{"compound": "zinc-blende MgSe", "space_group": "F-43m", "system": "at 1 GPa", "method": "AM05", "volume [Å3/atom]": 26.5}
{"compound": "Al4BiSb3", "space_group": "I4mm", "method": "rVV10", "volume [Å3/atom]": 28.6}
{"compound": "LiSc2TaO6", "space_group": "R3", "system": "+0.75% biaxial strain in the (0001) plane", "method": "HSE06", "volume [Å3/atom]": 11.7}
{"compound": "In3Ga2AlP6", "space_group": "P-4m2", "method": "PET-OMat-S (machine-learned potential)", "volume [Å3/atom]": 23.5}
{"compound": "ScAuAg2", "space_group": "P4mm", "method": "LDA", "volume [Å3/atom]": 17.3}
{"compound": "BaSrTi2N4", "space_group": "I-4", "method": "r²SCAN-L", "volume [Å3/atom]": 16.3}
{"compound": "GaInNAs", "space_group": "Pmn21", "system": "-1% biaxial strain in the (001) plane", "method": "r2SCAN", "volume [Å3/atom]": 18.6}
{"compound": "BaSb2Bi", "space_group": "C2/m", "method": "PET-OMat-S (machine-learned potential)", "volume [Å3/atom]": 37.8}